Computed values

r²SCAN predicts that tetragonal MoMnRh2 in I4/mmm has a mean interband ε2 from 800 to 2500 nm of 47.
r²SCAN+U gives tetragonal Sr2EuCu2RuO8 in P4/mmm a quadrupole coupling size (Cu) of 57.7 MHz, a highest NQR line (Cu) of 28.9 MHz, a field gradient Vzz (Ru) of -13.3 ×10²¹ V/m², a field gradient's asymmetry (Ru) of 0.00, a quadrupole coupling size (Ru) of 148 MHz and a highest NQR line (Ru) of 44.5 MHz.
r²SCAN gives orthorhombic CaNiSn in Pnma a formation energy of -0.50 eV/atom.
r²SCAN predicts that hexagonal HfZrSnN in P-6m2 has an interband ε2 (0.5 eV) of 38, an interband ε2 (0.75 eV) of 42, an interband ε2 (1 eV) of 42, an interband ε2 (1.25 eV) of 22, an interband ε2 (1.5 eV) of 17 and an interband ε2 (2 eV) of 18.
r²SCAN predicts that BaMg4In in Cmcm has a plasma frequency of 3.37 eV, a rms Fermi velocity of 4.88 ×10⁵ m/s, a resistivity times mean free path of 22.9 ×10⁻¹⁶ Ω m², a lowest plasma frequency of 2.79 eV, a highest plasma frequency of 4.18 eV and a resistivity times mean free path along best axis of 16.2 ×10⁻¹⁶ Ω m².
r²SCAN predicts that tetragonal BaSr12 in I4/m has a density of 2.61 g/cm³.
r²SCAN+U+rVV10 predicts that KCoAlCl6 in C2 has an electrons per atom (filled shells, K 3p) of 6.0, a band centre from the valence band top (filled shells, K 3p) of -11.58 eV, an electrons per atom (filled shells, Co 3d) of 7.2, a band centre from the valence band top (filled shells, Co 3d) of -2.74 eV, an electrons per atom (filled shells, Al 3p) of 1.5 and an electrons per atom (filled shells, Cl 3p) of 5.5.
r²SCAN+U gives cubic NiTiF6 in Fm-3m a mean Bader charge (Ni) of 1.58 e, a mean Bader charge (Ti) of 2.61 e and a mean Bader charge (F) of -0.70 e.